Computed values

According to r2SCAN+D3(BJ)-ATM, Li replacing Zn (Li(Zn)) in ZnSiN₂ (zinc silicon nitride) (I-42d) (site fraction 1/8) (remark: doubtful: it includes the strain energy of another functional's geometry) has a substitution energy of 1.1 eV.